Calculated properties

FeMg2Pt9 in P4/mmm, tetragonal; r²SCAN; shear modulus 89.5 GPa; Young's modulus 236 GPa; Poisson ratio 0.32; density 17.2 g/cm³; hydrostatic bulk modulus 218 GPa; universal anisotropy index 0.45
zirconium nitride fluoride in R-3m, rhombohedral; r²SCAN; shear modulus 73.0 GPa; Young's modulus 193 GPa; Poisson ratio 0.33; density 5.83 g/cm³; hydrostatic bulk modulus 182 GPa; universal anisotropy index 2.4
CuMgRbSe2 in Cmme, orthorhombic; r2SCAN+rVV10; shear modulus 11.8 GPa; Young's modulus 30.7 GPa; Poisson ratio 0.30; density 4.17 g/cm³; hydrostatic bulk modulus 25.0 GPa; universal anisotropy index 1.1
V2Pt9Ga in P4/mmm; r²SCAN; shear modulus 96.0 GPa; Young's modulus 255 GPa; Poisson ratio 0.33; density 18 g/cm³; hydrostatic bulk modulus 249 GPa; universal anisotropy index 0.17
Mn2PtAuSb2 in R3m; r²SCAN; shear modulus 30.9 GPa; Young's modulus 84.3 GPa; Poisson ratio 0.36; density 9.82 g/cm³; hydrostatic bulk modulus 102 GPa; universal anisotropy index 0.63
NiO6ScTe in P42nm, tetragonal; r2SCAN+U; shear modulus 64.6 GPa; Young's modulus 172 GPa; Poisson ratio 0.33; density 5.46 g/cm³; hydrostatic bulk modulus 165 GPa; universal anisotropy index 1.1
RhRu6Ta5 in Immm, orthorhombic; r²SCAN; shear modulus 104 GPa; Young's modulus 277 GPa; Poisson ratio 0.33; density 14.5 g/cm³; hydrostatic bulk modulus 274 GPa; universal anisotropy index 0.17
HfMn2Si2 in I4/mmm, tetragonal; r²SCAN; shear modulus 91.5 GPa; Young's modulus 231 GPa; Poisson ratio 0.27; density 8.06 g/cm³; hydrostatic bulk modulus 164 GPa; universal anisotropy index 1.0
Au3Cu2Zn2 in C2/m, monoclinic; r²SCAN; shear modulus 32.9 GPa; Young's modulus 91.2 GPa; Poisson ratio 0.39; density 13.3 g/cm³; hydrostatic bulk modulus 132 GPa; universal anisotropy index 1.2
Cl6GeTlY in P312, trigonal; r2SCAN+rVV10; shear modulus 4.9 GPa; Young's modulus 13.7 GPa; Poisson ratio 0.38; density 3.51 g/cm³; hydrostatic bulk modulus 16.5 GPa; universal anisotropy index 4.4
CaCu3Al2 in Cmmm; r²SCAN; shear modulus 55.2 GPa; Young's modulus 139 GPa; Poisson ratio 0.25; density 4.91 g/cm³; hydrostatic bulk modulus 93.3 GPa; universal anisotropy index 0.16
C8H12N2S2Zn2 in Cmc21, orthorhombic; r2SCAN+rVV10; shear modulus 16.4 GPa; Young's modulus 41.6 GPa; Poisson ratio 0.27; density 2.24 g/cm³; hydrostatic bulk modulus 26.0 GPa; universal anisotropy index 1.8